r2SCAN meta-GGA predicts that Au₂CeSi₂ [I4/mmm] has an enthalpy of formation of -0.64 eV per atom. DFT (PBEsol) gives CoLaGe [P4/nmm] ((001) in-plane biaxial strain of -2.25%, no out-of-plane cell relaxation) an average nearest-neighbor distance of 2.577 Å, a smallest first-neighbour distance of cobalt of 2.369 Å and a longest Co bond length in the first coordination shell of 2.369 Å. r²SCAN+D3(BJ)-ATM+SOC predicts that C₅H₄N₂Se₂ [P2₁/m] (pressurized to 1.5 GPa) has a computed VBM–CBM gap of 0.00 eV. DFT (PBEsol) predicts that HgZnCuBSe₄ [I4̄] (+1% uniaxial deformation along [100]) (remark: doubtful: the gap is so narrow that the bands may be inverted) has a reciprocal of the direction-averaged inverse hole effective mass of 0.186 m₀. PET-OMAD-S (machine-learned potential) gives LaCuCdAs2 [P3m1] a V/N of 22.5 Å³ per atom. r2SCAN meta-GGA predicts that WY₆S₁₂ [R3̄] (biaxially strained by -0.8% in the (0001) plane) has a V/N of 23.1 Å³ per atom. MS-B86bl predicts that Ru4Cu [I4/m] has a N(E) within ~0.2 eV of EF of 1.211 states/eV per atom. r2SCAN meta-GGA gives Cu₃BaO₄ [Cmmm] (remark: doubtful) a net spin moment of 0.00 Bohr magnetons per atom. r2SCAN meta-GGA gives Hg2Cd4S2Te3Se [Cm] a V/N of 30.9 Å³ per atom. LAK gives NbTi₃CN₃ [Amm2] a N(E) within ~0.2 eV of EF of 0.339 states/eV per atom. RPA@r²SCAN predicts that K2NaLiPbO4 [Cm] has an enthalpy of formation of -1.46 eV per atom. r²SCAN+rVV10 gives VBSe [R3̄m] (constrained to the NbBSe lattice) a N(E) within ~0.2 eV of EF of 0.314 states/eV per atom. OFR2 predicts that alpha-O (C2/c starting geometry) (remark: doubtful: it includes the strain energy of another functional's geometry) has a relative total energy (C2/m phase taken as zero) of -2.60 meV per atom. HSE06 hybrid DFT predicts that ZnPd₂Li [Fm3̄m] has a V/N of 13.6 Å³ per atom. PBE+U gives Co₃Mn₂CuO₈ [R3̄m] a lattice parameter along the a axis of 5.841 Å and a length of lattice vector c of 14.58 Å. HSE06 hybrid DFT gives Ag3RhCo6 [P3m1] (on the lattice of Ir3RhCo6) a net spin moment of 1.32 Bohr magnetons per atom.